Q: What does r2SCAN+rVV10 give for monoclinic (P21/c) ZrO2 with Y on 12.5% of the cation sites and compensating vacancies on 3.12% of the O sites (clamped to the polar phase's (001) plane at -2% biaxial strain, in its own lowest orientation, one quasi-random Zr28Y4O62 cell)?
A: The Y effective coordination number is 6.6, the mean bond length at Y sites is 2.263 angstrom, the Zr effective coordination number is 6.4, the mean bond length at Zr sites is 2.117 angstrom, the O effective coordination number is 3.3 and the mean bond length at O sites is 2.129 angstrom.

Task: estimate the r2SCAN+rVV10 result for tetragonal (P42/nmc) Hf0.5Zr0.5O2 with Y on 6.25% of the cation sites and Cl on 3.12% of the anion sites (stress-free, one quasi-random Hf15Zr15Y2O62Cl2 cell) (remark: the tetragonal cell is distorted, and is tetragonal only on average).
Answer: Y effective coordination number 7.2, mean bond length at Y sites 2.311 angstrom, Hf effective coordination number 6.3, mean bond length at Hf sites 2.130 angstrom, Zr effective coordination number 6.2 and mean bond length at Zr sites 2.136 angstrom